Simulation summary

r2SCAN gives BeCd₄MgS₃Te₃ (space group Cm) a strong-absorption edge at α = 10 × 10⁴ cm⁻¹ of 3.128 eV, a reflectance at 589 nm of 22.05 %, a n(589 nm) of 2.764, an Im(ñ) at 589 nm of 0.124, a n(193 nm) of 1.968 and an Im(ñ) at 193 nm of 2.022.

PBEsol gives a neutral S vacancy in NaMgSO4F (space group C2/c) (32-atom cell) a strong-absorption edge at α = 10 × 10⁴ cm⁻¹ of 2.294 eV, a reflectance at 589 nm of 13.47 %, a n(589 nm) of 2.108, an Im(ñ) at 589 nm of 0.293, a n(193 nm) of 1.606 and an Im(ñ) at 193 nm of 0.040.

r2SCAN predicts that Va_{O}⁰ (site 2 of 2) in RbC₃O₃ (space group C2/m) (28-atom cell) has a strong-absorption edge at α = 10 × 10⁴ cm⁻¹ of 1.457 eV, a reflectance at 589 nm of 17.26 %, a n(589 nm) of 1.129, an Im(ñ) at 589 nm of 0.962, a n(193 nm) of 1.235 and an Im(ñ) at 193 nm of 0.161.

PBEsol predicts that ordered MgGa₀.₅AlIn₀.₅O₄ (space group Cm) has a strong-absorption edge at α = 10 × 10⁴ cm⁻¹ of 4.160 eV, a reflectance at 589 nm of 10.72 %, a n(589 nm) of 1.974, an Im(ñ) at 589 nm of 0.000, a n(193 nm) of 2.081 and an Im(ñ) at 193 nm of 0.468.

DD-r²SCANH gives Zn₃P₂O₈ (space group P-1) a strong-absorption edge at α = 10 × 10⁴ cm⁻¹ of 9.024 eV, a reflectance at 589 nm of 5.374 %, a n(589 nm) of 1.604, an Im(ñ) at 589 nm of 0.000, a n(193 nm) of 1.712 and an Im(ñ) at 193 nm of 0.000.

HSE03 predicts that ZrSe (space group I41md) has a strong-absorption edge at α = 10 × 10⁴ cm⁻¹ of 0.162 eV, a reflectance at 589 nm of 47.76 %, a n(589 nm) of 3.332, a n(193 nm) of 2.477 and an Im(ñ) at 193 nm of 2.254.

evGW@r²SCAN gives In₃AlGa₂N₆ (space group P1) a strong-absorption edge at α = 10 × 10⁴ cm⁻¹ of 3.026 eV, a reflectance at 589 nm of 19.67 %, a n(589 nm) of 2.541, an Im(ñ) at 589 nm of 0.338, a n(193 nm) of 2.585 and an Im(ñ) at 193 nm of 1.063.

r2SCAN gives NbTaO₅ (space group P4/nmm) a strong-absorption edge at α = 10 × 10⁴ cm⁻¹ of 4.263 eV, a reflectance at 589 nm of 15.03 %, a n(589 nm) of 2.266, an Im(ñ) at 589 nm of 0.000, a n(193 nm) of 2.120 and an Im(ñ) at 193 nm of 1.428.

PBEsol predicts that Ga_{Al} (site 2 of 2) in Al₄BaO₇ (space group Pmn2₁) (6.25% Ga) has a strong-absorption edge at α = 10 × 10⁴ cm⁻¹ of 5.499 eV, a reflectance at 589 nm of 7.983 %, a n(589 nm) of 1.788, an Im(ñ) at 589 nm of 0.000, a n(193 nm) of 2.209 and an Im(ñ) at 193 nm of 0.382.

In experiments on KTaO3 (Pm-3m), the refractive index is 2.24 (cubic perovskite, at 633 nm, 298 K). TASK predicts that KTaO3 (space group Pm-3m) has a strong-absorption edge at α = 10 × 10⁴ cm⁻¹ of 4.005 eV, a reflectance at 589 nm of 13.18 %, a n(589 nm) of 2.140, an Im(ñ) at 589 nm of 0.000, a n(193 nm) of 2.029 and an Im(ñ) at 193 nm of 1.078.

B1WC predicts that AgBC4N4 (space group P-43m) has a strong-absorption edge at α = 10 × 10⁴ cm⁻¹ of 5.952 eV, a reflectance at 589 nm of 5.296 %, a n(589 nm) of 1.598, an Im(ñ) at 589 nm of 0.000, a n(193 nm) of 1.856 and an Im(ñ) at 193 nm of 0.672.

r²SCAN+D3(BJ) gives SnSSe (space group Pmc2₁) a strong-absorption edge at α = 10 × 10⁴ cm⁻¹ of 2.276 eV, a reflectance at 589 nm of 30.49 %, a n(589 nm) of 3.437, an Im(ñ) at 589 nm of 0.305, a n(193 nm) of 2.211 and an Im(ñ) at 193 nm of 2.511.